DFT results

r2SCAN+rVV10 run on (100) CuAu-I Ga0.5Al0.5As surface finished: surface energy = 0.9 J/m2
r2SCAN+rVV10 run on Ge3Ir2S3 [R-3], (3-2-12) surface (remark: may be polar) finished: surface energy = 1.3 J/m2
DFT-r2SCAN run on (110) ordered Hf0.5Zr0.5Si surface [#38] finished: surface energy = 1.6 J/m2
r2SCAN+rVV10 run on (3-2-12) nitrosonium hexafluorophosphate surface [#146] (remark: perhaps lowered by a distortion) finished: surface energy = 0.2 J/m2
DFT-r2SCAN run on (102) chalcopyrite zinc tin nitride surface finished: surface energy = 1.8 J/m2
r2SCAN+U run on (331) Ru2ZrEr surface [#225] finished: surface energy = 2.2 J/m2
DFT-PBEsol run on Sn3AsTe2 [P-3m1], (01-11) surface finished: surface energy = 0.4 J/m2
r2SCAN+rVV10 run on (11-23) lithium metavanadate surface [#161] (remark: may be polar) finished: surface energy = 1.0 J/m2
r2SCAN+rVV10 run on Ga2Te3 [I-42d], (107) surface finished: surface energy = 0.5 J/m2
DFT-r2SCAN run on (010) CsRb2Hf3Ge3TaO16 surface [#8] finished: surface energy = 0.8 J/m2
DFT-r2SCAN run on MnGeO4 [P21/c], (111) surface finished: surface energy = 1.6 J/m2
DFT-r2SCAN run on (001) CuMgSb surface [#120] finished: surface energy = 0.6 J/m2